At the LAK level, Ba4SiGeO8 (Pm, No. 6) (remark: doubtful: it includes the strain energy of another functional's geometry) shows an energy relative to the composition-weighted average of Ba2SiO4 and Ba2GeO4 in their P21/m forms of 6.075 meV per atom.
At the DFT-PBEsol level, the (010) face of CsAsH (C2/m, No. 12) (11.3 Å film) shows an electron affinity of 1.73 eV.
At the BEEF-vdW level, the (100) face of Si2CGe (Fmm2, No. 42) (12.2 Å film) shows an electron affinity of 4.22 eV.
According to DFT-HSE06, the (11-20) face of magnesium hexafluorostannate (R-3, No. 148) (5.3 Å film) (remark: doubtful: the cells may differ in a second way, such as a distortion that only some of them made, so their differences needn't come from the stated change) has an ionization potential of 11.54 eV.
According to DFT-HSE06, ordered In1.5Al0.5O3 (P-6m2, No. 187) has a cell length a of 3.408 Å, a lattice constant c of 12.08 Å, a theoretical density of 6.389 g/cm3, an average distance from each atom to its closest neighbor of 2.018 Å and a separation of the closest pair of atoms of 1.834 Å.
According to DFT-HSE06, the (010) surface of LuBiO4 (C2/c) (5.5 Å film) has an electron affinity of 5.30 eV.
According to MACE-MPA-0 (machine-learned potential), a neutral vacancy on the Nb sublattice in titanium niobium oxide (TiNbO4) (Pmma, No. 51) (24-atom cell, from the pure elements) has a defect formation energy of 4.26 eV.
According to DFT-HSE06, the (010) face of indium aluminum telluride (InAlTe3) (Cc, No. 9) (12.9 Å film) has an average distance from each atom to its closest neighbor of 2.609 Å, a separation of the film's two opposite outermost atomic planes of 11.57 Å and a separation of the closest pair of atoms of 2.511 Å.
At the DFT-HSE06 level, the (10-10) face of UHg2 intermetallic (P6/mmm, No. 191) (17.6 Å film) shows a work function of 4.44 eV.
At the DFT-r2SCAN level, Li8Pb3 intermetallic (C2/m, No. 12) shows an average DOS within approximately ±0.4 eV of the Fermi level of 0.216 states/eV per atom.
According to r²SCAN+SOC, a neutral H interstitial in Pt4Pd4Bi (I4/mmm) (27-atom cell, from the pure elements) (remark: doubtful: it includes the strain energy of another functional's geometry) has a defect formation energy of 0.29 eV.
According to DFT-PBEsol, Pb substituting for Al in zirconium copper aluminum silicide (Zr3CuAl3Si2) (P31m, No. 157) (1 in 9) has a substitutional energy of 2.15 eV.
At the DFT-r2SCAN level, Pt12InSn3 intermetallic (P4/mmm, No. 123) shows an average DOS within approximately ±0.4 eV of the Fermi level of 0.407 states/eV per atom.
According to DFT-r2SCAN, a neutral vacancy on the Sr sublattice in LaSr2SbO6 (P21/c, No. 14) (40-atom cell) has a total magnetic moment per cell of 2 Bohr magnetons and a highest spin moment of any atom of 0.247 Bohr magnetons.
According to r²SCAN+D3(BJ), a two-dimensional structure of Ti2SbTe2 (R-3m, No. 166) (1 layer) has a work function of 4.80 eV.
At the HISS level, hafnium titanium vanadium selenide (HfTiVSe6) (Cm, No. 8) shows a net magnetization of 0.17 μB per atom.